Calculated properties

Neutral interstitial N (N(i)) in TaWCr2 [P4/mmm] (32-atom host supercell) was studied in PBEsol, where its density of states within about 0.4 eV of the Fermi level equals 0.645 states/eV per atom.

Within AK13, neutral interstitial F (F(i)) in V2Te9 [C2/c] (44-atom host supercell) (remark: doubtful: the cells may be in different spin or electronic states, so their differences needn't come from the stated change) is found to have a net spin moment of the cell of 7 μB and a largest spin moment on one atom of 2.006 μB.

Ir2BiAsS2 [P2_1] was studied in PBEsol, where its bulk modulus equals 162 GPa.

An In dopant on a Ga site (In(Ga)) (site 2 of 4) in Ga7NAs6 [I-4m2] (1-in-14 replacement) was studied in PET-OMAD-S (machine-learned potential), where its substitution energy equals 0.49 eV.

Within HSE03, a (100) slab of NbPt3 (thickness of about 9 Å, with substitution of the outermost Pt by Au) is found to have a work function of 5.09 eV.

Within PBEsol, Te substituting for P in LaPd4P2 [P42/mnm] (1 in 8) is found to have a density of states within about 0.4 eV of the Fermi level of 0.619 states/eV per atom.

CoI3 [R-3] was studied in r2SCAN (remark: doubtful: it includes the strain energy of another functional's geometry), where its formation energy equals -0.36 eV per atom.

A Bi dopant on a Te site (Bi(Te)) (site 7 of 8) in Sb6SeTe8 [P3m1] (1-in-32 replacement) was studied in r2SCAN+D4, where its computed gap between filled and empty levels equals 0.000 eV.

Mg4AlSn(101) surface [P4/mmm] (d_slab = 3.9 Å) was studied in PET-MAD-S 1.6 (machine-learned potential), where its surface energy equals 0.58 J/m².

Within mBEEF, a neutral vacant Sc site (Va(Sc)) (next to 7 Al, 1 In and 6 Sc) in Sc6InAl5 [Immm] (24-atom host supercell) is found to have a density of states within about 0.4 eV of the Fermi level of 0.561 states/eV per atom.

Within vdW-DF3-opt1, SrCuGe(110) surface [I4_1md] (d_slab = 6.1 Å) is found to have a density of states within about 0.2 eV of the Fermi level of 0.785 states/eV per atom.

Ca4Al2N(110) surface [I4_1/amd] (d_slab = 5.1 Å) was studied in r2SCAN+D3(BJ)-ATM, where its density of states within about 0.2 eV of the Fermi level equals 0.632 states/eV per atom.